Computed values

Mg3CdV4F16 [Immm] was studied in r²SCAN+U, where its bulk modulus B equals 102 GPa.
The (110) surface of MnFeCoSi [F-43m] (slab: large) was studied in RPBE, where its DFT-RPBE adsorption energy E_ads of H equals -0.73 eV, its DFT-RPBE adsorption energy E_ads of N equals -0.92 eV and its RPBE adsorption energy difference E_ads(H) − E_ads(N) equals 0.19 eV.
Within r²SCAN+U+rVV10, monoclinic nickel(II) molybdate [P2/c, no. 13] is found to have a magnetic moment per atom of 0.00 μ_B/atom.
Within r2SCAN, tetragonal Ag20Bi2RhThF32 [I-42m, no. 121] (remark: the magnetic order is undecided) is found to have a magnetic moment per atom of 0.05 μ_B/atom.
monoclinic Hg2Mn3O8 [C2/m, no. 12] was studied in r²SCAN+U, where its bulk modulus B equals 145 GPa.
La8Ga16O35Te [Cm] was studied in r²SCANh, where its E_form equals -2.54 eV per atom.
Within HSE06, Li5SbTe [P4/mmm] is found to have a theoretical E_gap of 1.19 eV.
Within PBEsol, hexagonal Ho2ScHfB8 [P6/mmm, no. 191] is found to have a volume of 10.6 Å^3/atom.
tetragonal HgZnSi2As4 [I-4, no. 82] was studied in r2SCAN, where its calculated density equals 5.68 g/cc, its energy above the convex hull of competing phases equals 28 meV/atom and its crystal binding energy relative to isolated atoms equals 3.00 eV per atom.
tetragonal CoNiB [P4/mbm, no. 127] was studied in r2SCAN, where its volume equals 8.6 Å^3/atom.
Within r²SCAN+rVV10, rhombohedral TlHg3TiTa3O14 [R-3m, no. 166] is found to have a G of 74 GPa and a Young's modulus (Y) of 196 GPa.
Within r2SCAN, tetragonal Fe2TaAl [I4/mmm, no. 139] is found to have a calculated density of 10.51 g/cc, an energy above the convex hull of competing phases of 18 meV/atom and a crystal binding energy relative to isolated atoms of 5.49 eV per atom.
monoclinic Li3Zr2Ir4Te12 [P2/m, no. 10] was studied in r²SCAN+D4, where its calculated density equals 8.00 g/cc, its energy above the convex hull of competing phases equals 36 meV/atom and its density of states at the Fermi level equals 0.21 per eV per atom.
a (1-10)-oriented triclinic Bi6Ti4O17 surface [P1, no. 1] was studied in r2SCAN, where its surface formation energy equals 0.98 J/m^2.
Within r2SCAN, trigonal ScCu3As2 [P-3m1, no. 164] is found to have an E_form of -0.46 eV per atom.
Within r2SCAN, Ta7Ru16Al9 [P4/mmm] is found to have a calculated density of 11.29 g/cc, an energy above the convex hull of competing phases of 4 meV/atom and a density of states at the Fermi level of 0.21 per eV per atom.